Calculations on an In atom (bonded to 6 O at 2.14 to 2.28 Å) in amorphous form of In2O3 (quenched sample no. 3, free of defects) with r2SCAN (remark: such values missed their lab check, which had only other elements; a learned potential made the glass) yield a nuclear quadrupole interaction constant C_Q(¹¹⁵In) of 118 MHz and an electric field gradient asymmetry parameter of 0.74.